* InGaS$_{2}$, 2D form: DFT-HSE06 (remark: doubtful) EA 4.0 eV